crystal	system	functional	remark	final-state energy minus the summed energies of the lone neutral dangling bond, gas-phase H2 and a hole at the GaN valence band edge [eV]
N dangling bond with three Ga back bonds close to the interface of Al2O3 on (0001) GaN	1.1 Å into the GaN from interface 2, the N face, (000-1), of GaN against Al2O3, total charge +1, reaction: among the atoms of N-H + H on an anion, a step that breaks N-H and O-H and forms N-H, Al-O and O-H	HSE06	one path at one site in one model; not checked against measurements	-4.88